Calculated properties

Q: What does r²SCAN give for Sr₂PdGa₂ [C2/m]?
A: The shortest Pd–Ga bond length is 2.54 Å, the shortest Sr–Ga bond length is 3.23 Å and the shortest Sr–Pd bond length is 3.30 Å.